First-principles data

Formula  Space group  Case  Theory  ΔE_sub [eV]
β-Ga2Se3  Cc  Cd at the Ga position (site 2 of 2), 1/20 substitution  DFT (PBEsol)  0.92
ordered In0.375Ga0.625P0.875As0.125  Pmm2  Al at the Ga position (site 4 of 5), 1/10 substitution  DFT (PBEsol)  -0.30